TiTaNbRu3 (#38), ε_biax = -2.4% in the (010) plane by PET-OMAD-S (machine-learned potential) → volume 14.7 Å³ per atom